Compound	Case	Theory	Result
gaseous GaHBr	name: bromohydridogallium	ωB97M-V//ωB97X-D3(BJ)	contribution of gallium 4p atomic orbitals to the molecular orbital that loses an electron on vertical ionization 31 %; contribution of gallium 4s atomic orbitals to the molecular orbital that loses an electron on vertical ionization 28 %; contribution of bromine 4p atomic orbitals to the molecular orbital that loses an electron on vertical ionization 19 %; contribution of hydrogen 1s atomic orbitals to the molecular orbital that loses an electron on vertical ionization 15 %; fraction of the orbital vacated by vertical ionization not spanned by the occupied free-atom shells 7 %; root-mean-square radius of the orbital emptied on vertical ionisation 1.9 angstrom
gaseous Ga(allyl)Me	name: (allyl)(methyl)gallium	ωB97M-V//ωB97X-D3(BJ)	contribution of gallium 4p atomic orbitals to the molecular orbital that loses an electron on vertical ionization 37 %; contribution of carbon 2p atomic orbitals to the molecular orbital that loses an electron on vertical ionization 27 %; contribution of gallium 4s atomic orbitals to the molecular orbital that loses an electron on vertical ionization 22 %; contribution of hydrogen 1s atomic orbitals to the molecular orbital that loses an electron on vertical ionization 4 %; fraction of the orbital vacated by vertical ionization not spanned by the occupied free-atom shells 7 %; root-mean-square radius of the orbital emptied on vertical ionisation 2.0 angstrom
gaseous GaMe(iPr)	name: isopropyl(methyl)gallium	ωB97M-V//ωB97X-D3(BJ)	contribution of gallium 4p atomic orbitals to the molecular orbital that loses an electron on vertical ionization 42 %; contribution of carbon 2p atomic orbitals to the molecular orbital that loses an electron on vertical ionization 21 %; contribution of gallium 4s atomic orbitals to the molecular orbital that loses an electron on vertical ionization 21 %; contribution of hydrogen 1s atomic orbitals to the molecular orbital that loses an electron on vertical ionization 6 %; fraction of the orbital vacated by vertical ionization not spanned by the occupied free-atom shells 7 %; root-mean-square radius of the orbital emptied on vertical ionisation 2.0 angstrom
gaseous GaMe(OAc)	name: (acetato)(methyl)gallium	ωB97M-V//ωB97X-D3(BJ)	contribution of gallium 4p atomic orbitals to the molecular orbital that loses an electron on vertical ionization 34 %; contribution of gallium 4s atomic orbitals to the molecular orbital that loses an electron on vertical ionization 30 %; contribution of carbon 2p atomic orbitals to the molecular orbital that loses an electron on vertical ionization 17 %; contribution of oxygen 2p atomic orbitals to the molecular orbital that loses an electron on vertical ionization 7 %; fraction of the orbital vacated by vertical ionization not spanned by the occupied free-atom shells 7 %; root-mean-square radius of the orbital emptied on vertical ionisation 1.8 angstrom
gaseous GaMePh	name: methyl(phenyl)gallium	ωB97M-V//ωB97X-D3(BJ)	contribution of gallium 4p atomic orbitals to the molecular orbital that loses an electron on vertical ionization 42 %; contribution of gallium 4s atomic orbitals to the molecular orbital that loses an electron on vertical ionization 24 %; contribution of carbon 2p atomic orbitals to the molecular orbital that loses an electron on vertical ionization 18 %; contribution of carbon 2s atomic orbitals to the molecular orbital that loses an electron on vertical ionization 5 %; contribution of hydrogen 1s atomic orbitals to the molecular orbital that loses an electron on vertical ionization 4 %; fraction of the orbital vacated by vertical ionization not spanned by the occupied free-atom shells 7 %
gaseous GaEt2	name: diethylgallium	ωB97M-V//ωB97X-D3(BJ)	contribution of gallium 4p atomic orbitals to the molecular orbital that loses an electron on vertical ionization 40 %; contribution of gallium 4s atomic orbitals to the molecular orbital that loses an electron on vertical ionization 22 %; contribution of carbon 2p atomic orbitals to the molecular orbital that loses an electron on vertical ionization 20 %; contribution of hydrogen 1s atomic orbitals to the molecular orbital that loses an electron on vertical ionization 6 %; fraction of the orbital vacated by vertical ionization not spanned by the occupied free-atom shells 8 %; root-mean-square radius of the orbital emptied on vertical ionisation 1.9 angstrom
gaseous GaH2(AsH3)	name: (arsine)dihydridogallium	ωB97M-V//ωB97X-D3(BJ)	contribution of gallium 4p atomic orbitals to the molecular orbital that loses an electron on vertical ionization 56 %; contribution of gallium 4s atomic orbitals to the molecular orbital that loses an electron on vertical ionization 16 %; contribution of hydrogen 1s atomic orbitals to the molecular orbital that loses an electron on vertical ionization 16 %; fraction of the orbital vacated by vertical ionization not spanned by the occupied free-atom shells 8 %; root-mean-square radius of the orbital emptied on vertical ionisation 1.9 angstrom
gaseous GaMe(NHMe)	name: methyl(methylamido)gallium	ωB97M-V//ωB97X-D3(BJ)	contribution of gallium 4p atomic orbitals to the molecular orbital that loses an electron on vertical ionization 38 %; contribution of gallium 4s atomic orbitals to the molecular orbital that loses an electron on vertical ionization 28 %; contribution of carbon 2p atomic orbitals to the molecular orbital that loses an electron on vertical ionization 16 %; fraction of the orbital vacated by vertical ionization not spanned by the occupied free-atom shells 7 %; root-mean-square radius of the orbital emptied on vertical ionisation 1.8 angstrom
gaseous GaH(NMe2)	name: (dimethylamido)hydridogallium	ωB97M-V//ωB97X-D3(BJ)	contribution of gallium 4p atomic orbitals to the molecular orbital that loses an electron on vertical ionization 44 %; contribution of gallium 4s atomic orbitals to the molecular orbital that loses an electron on vertical ionization 26 %; contribution of hydrogen 1s atomic orbitals to the molecular orbital that loses an electron on vertical ionization 14 %; contribution of nitrogen 2p atomic orbitals to the molecular orbital that loses an electron on vertical ionization 5 %; fraction of the orbital vacated by vertical ionization not spanned by the occupied free-atom shells 7 %; root-mean-square radius of the orbital emptied on vertical ionisation 1.7 angstrom
gaseous Ga(tBu)2	name: bis(tert-butyl)gallium	ωB97M-V//ωB97X-D3(BJ)	contribution of gallium 4p atomic orbitals to the molecular orbital that loses an electron on vertical ionization 46 %; contribution of carbon 2p atomic orbitals to the molecular orbital that loses an electron on vertical ionization 23 %; contribution of gallium 4s atomic orbitals to the molecular orbital that loses an electron on vertical ionization 17 %; contribution of hydrogen 1s atomic orbitals to the molecular orbital that loses an electron on vertical ionization 6 %; fraction of the orbital vacated by vertical ionization not spanned by the occupied free-atom shells 6 %; root-mean-square radius of the orbital emptied on vertical ionisation 2.1 angstrom